- GaIn₃P₄ in I4̄3m: DFT (r2SCAN) average DOS within approximately ±0.2 eV of the Fermi level 0.296 states/eV per atom
- SbMnO₃ in P6₃/mmc: DFT-LDA average DOS within approximately ±0.2 eV of the Fermi level 0.186 states/eV per atom, DOS spin polarization near EF 37.15 %, largest on-site spin moment 3.039 μB